First-principles data

When O8 Sn3 Zn2 in #12 is calculated with r²SCAN + SOC, the magnitude of the valence-band spin splitting is 0.00 meV, the coefficient α of the SOC-induced valence-band spin splitting is 0.00 eV Å, the energy separation of the spin-split conduction bands is 0.00 meV and the k-linear conduction-band spin-splitting coefficient is 0.00 eV Å.

When MgIn2F4 in C2/c is calculated with r²SCAN + SOC, the magnitude of the valence-band spin splitting is 0.00 meV, the coefficient α of the SOC-induced valence-band spin splitting is 0.00 eV Å, the energy separation of the spin-split conduction bands is 0.00 meV and the k-linear conduction-band spin-splitting coefficient is 0.00 eV Å.

When C4H6CaN6O8P2 in P21/c is calculated with r²SCAN + SOC, the magnitude of the valence-band spin splitting is 0.00 meV, the coefficient α of the SOC-induced valence-band spin splitting is 0.00 eV Å, the energy separation of the spin-split conduction bands is 0.00 meV and the k-linear conduction-band spin-splitting coefficient is 0.00 eV Å.

When As1 La1 S1 in #62 is calculated with r²SCAN + SOC, the magnitude of the valence-band spin splitting is 0.00 meV, the coefficient α of the SOC-induced valence-band spin splitting is 0.00 eV Å, the energy separation of the spin-split conduction bands is 0.00 meV and the k-linear conduction-band spin-splitting coefficient is 0.00 eV Å.

We ran r²SCAN + SOC on Ba2 F1 N1 in #227 and found that its magnitude of the valence-band spin splitting is 0.00 meV, its coefficient α of the SOC-induced valence-band spin splitting is 0.00 eV Å, its energy separation of the spin-split conduction bands is 0.00 meV and its k-linear conduction-band spin-splitting coefficient is 0.00 eV Å.

We ran r²SCAN + SOC on C<sub>20</sub>H<sub>15</sub>NS in #4 and found that its magnitude of the valence-band spin splitting is 0.00 meV and its energy separation of the spin-split conduction bands is 0.00 meV.

When C<sub>17</sub>H<sub>11</sub>IN<sub>6</sub> in #9 is calculated with r²SCAN + SOC, the magnitude of the valence-band spin splitting is 21 meV, the coefficient α of the SOC-induced valence-band spin splitting is 0.08 eV Å and the energy separation of the spin-split conduction bands is 0.00 meV.

We ran r²SCAN + SOC on Cl3 O10 Te2 Y5 in #12 and found that its magnitude of the valence-band spin splitting is 0.00 meV, its coefficient α of the SOC-induced valence-band spin splitting is 0.00 eV Å, its energy separation of the spin-split conduction bands is 0.00 meV and its k-linear conduction-band spin-splitting coefficient is 0.00 eV Å.

When Al1 Cs2 K1 P2 in #72 is calculated with r²SCAN + SOC, the magnitude of the valence-band spin splitting is 0.00 meV, the coefficient α of the SOC-induced valence-band spin splitting is 0.00 eV Å, the energy separation of the spin-split conduction bands is 0.00 meV and the k-linear conduction-band spin-splitting coefficient is 0.00 eV Å.

When O8 Sb1 Sn2 Tl1 in #65 is calculated with r²SCAN + SOC, the magnitude of the valence-band spin splitting is 0.00 meV, the coefficient α of the SOC-induced valence-band spin splitting is 0.00 eV Å, the energy separation of the spin-split conduction bands is 0.00 meV and the k-linear conduction-band spin-splitting coefficient is 0.00 eV Å.

We ran r²SCAN + SOC on Bi2TeSeI2 in Pm and found that its magnitude of the valence-band spin splitting is 61 meV, its energy separation of the spin-split conduction bands is 20 meV and its k-linear conduction-band spin-splitting coefficient is 0.66 eV Å.

When ordered Rb<sub>0.5</sub>Na<sub>0.5</sub>HgBr<sub>3</sub> in #148 is calculated with r²SCAN + SOC, the magnitude of the valence-band spin splitting is 0.00 meV, the coefficient α of the SOC-induced valence-band spin splitting is 0.00 eV Å, the energy separation of the spin-split conduction bands is 0.00 meV and the k-linear conduction-band spin-splitting coefficient is 0.00 eV Å.

When SiS2-type beryllium dichloride is calculated with r²SCAN + SOC, the magnitude of the valence-band spin splitting is 0.00 meV, the coefficient α of the SOC-induced valence-band spin splitting is 0.00 eV Å, the energy separation of the spin-split conduction bands is 0.00 meV and the k-linear conduction-band spin-splitting coefficient is 0.00 eV Å.

When Ca5 F12 Li2 in #12 is calculated with r²SCAN + SOC, the magnitude of the valence-band spin splitting is 0.00 meV, the coefficient α of the SOC-induced valence-band spin splitting is 0.00 eV Å, the energy separation of the spin-split conduction bands is 0.00 meV and the k-linear conduction-band spin-splitting coefficient is 0.00 eV Å.

When ordered AuBSe<sub>1.5</sub>S<sub>0.5</sub> in #5 is calculated with r²SCAN + SOC, the magnitude of the valence-band spin splitting is 77 meV, the energy separation of the spin-split conduction bands is 0.00 meV and the k-linear conduction-band spin-splitting coefficient is 0.11 eV Å.

We ran r²SCAN + SOC on CsGaTiO4 in Cm and found that its magnitude of the valence-band spin splitting is 3 meV and its energy separation of the spin-split conduction bands is 2 meV.

When C<sub>2</sub>H<sub>10</sub>As<sub>2</sub>N<sub>2</sub>O<sub>4</sub> in #15 is calculated with r²SCAN + SOC, the magnitude of the valence-band spin splitting is 0.00 meV, the coefficient α of the SOC-induced valence-band spin splitting is 0.00 eV Å, the energy separation of the spin-split conduction bands is 0.00 meV and the k-linear conduction-band spin-splitting coefficient is 0.00 eV Å.

When AlVO4 in P2/c is calculated with r²SCAN + SOC, the magnitude of the valence-band spin splitting is 0.00 meV, the coefficient α of the SOC-induced valence-band spin splitting is 0.00 eV Å, the energy separation of the spin-split conduction bands is 0.00 meV and the k-linear conduction-band spin-splitting coefficient is 0.00 eV Å.

When Bi1 Cl6 Na1 Sr1 in #163 is calculated with r²SCAN + SOC, the magnitude of the valence-band spin splitting is 0.00 meV, the coefficient α of the SOC-induced valence-band spin splitting is 0.00 eV Å, the energy separation of the spin-split conduction bands is 0.00 meV and the k-linear conduction-band spin-splitting coefficient is 0.00 eV Å.

When ordered K<sub>0.5</sub>Na<sub>0.5</sub>BCl<sub>4</sub> in #148 is calculated with r²SCAN + SOC, the magnitude of the valence-band spin splitting is 0.00 meV, the coefficient α of the SOC-induced valence-band spin splitting is 0.00 eV Å, the energy separation of the spin-split conduction bands is 0.00 meV and the k-linear conduction-band spin-splitting coefficient is 0.00 eV Å.

When Br8 K3 Mg1 Na3 in #166 is calculated with r²SCAN + SOC, the magnitude of the valence-band spin splitting is 0.00 meV, the coefficient α of the SOC-induced valence-band spin splitting is 0.00 eV Å, the energy separation of the spin-split conduction bands is 0.00 meV and the k-linear conduction-band spin-splitting coefficient is 0.00 eV Å.

When cubic rubidium hexafluorotitanate(IV) in #225 is calculated with r²SCAN + SOC, the magnitude of the valence-band spin splitting is 0.00 meV, the coefficient α of the SOC-induced valence-band spin splitting is 0.00 eV Å, the energy separation of the spin-split conduction bands is 0.00 meV and the k-linear conduction-band spin-splitting coefficient is 0.00 eV Å.

We ran r²SCAN + SOC on CsMgScF6 in Imma and found that its magnitude of the valence-band spin splitting is 0.00 meV, its coefficient α of the SOC-induced valence-band spin splitting is 0.00 eV Å, its energy separation of the spin-split conduction bands is 0.00 meV and its k-linear conduction-band spin-splitting coefficient is 0.00 eV Å.

When ordered In<sub>0.5</sub>Al<sub>0.5</sub>Te in #140 is calculated with r²SCAN + SOC, the magnitude of the valence-band spin splitting is 0.00 meV, the coefficient α of the SOC-induced valence-band spin splitting is 0.00 eV Å, the energy separation of the spin-split conduction bands is 0.00 meV and the k-linear conduction-band spin-splitting coefficient is 0.00 eV Å.

When In1 Li1 S1 Te1 in #9 is calculated with r²SCAN + SOC, the magnitude of the valence-band spin splitting is 12 meV, the coefficient α of the SOC-induced valence-band spin splitting is 0.30 eV Å, the energy separation of the spin-split conduction bands is 15 meV and the k-linear conduction-band spin-splitting coefficient is 0.47 eV Å.

When C1 Na2 O7 Si1 Sn1 in #11 is calculated with r²SCAN + SOC, the magnitude of the valence-band spin splitting is 0.00 meV, the coefficient α of the SOC-induced valence-band spin splitting is 0.00 eV Å, the energy separation of the spin-split conduction bands is 0.00 meV and the k-linear conduction-band spin-splitting coefficient is 0.00 eV Å.

When ordered YInSe<sub>0.5</sub>S<sub>1.5</sub> in #156 is calculated with r²SCAN + SOC, the magnitude of the valence-band spin splitting is 0.00 meV and the energy separation of the spin-split conduction bands is 38 meV.

We ran r²SCAN + SOC on monoclinic gallium sesquiselenide and found that its magnitude of the valence-band spin splitting is 5 meV, its coefficient α of the SOC-induced valence-band spin splitting is 0.16 eV Å, its energy separation of the spin-split conduction bands is 0.00 meV and its k-linear conduction-band spin-splitting coefficient is 0.08 eV Å.

When ScOF in P21/c is calculated with r²SCAN + SOC, the magnitude of the valence-band spin splitting is 0.00 meV, the coefficient α of the SOC-induced valence-band spin splitting is 0.00 eV Å, the energy separation of the spin-split conduction bands is 0.00 meV and the k-linear conduction-band spin-splitting coefficient is 0.00 eV Å.

When C<sub>11</sub>H<sub>8</sub>BrN<sub>3</sub>O in #2 is calculated with r²SCAN + SOC, the magnitude of the valence-band spin splitting is 0.00 meV, the coefficient α of the SOC-induced valence-band spin splitting is 0.00 eV Å, the energy separation of the spin-split conduction bands is 0.00 meV and the k-linear conduction-band spin-splitting coefficient is 0.00 eV Å.

We ran r²SCAN + SOC on rubidium zinc phosphate in #4 and found that its magnitude of the valence-band spin splitting is 0.00 meV and its energy separation of the spin-split conduction bands is 0.00 meV.

We ran r²SCAN + SOC on Ag1 Br5 Ca1 K2 in #36 and found that its magnitude of the valence-band spin splitting is 6 meV, its coefficient α of the SOC-induced valence-band spin splitting is 0.16 eV Å and its energy separation of the spin-split conduction bands is 0.00 meV.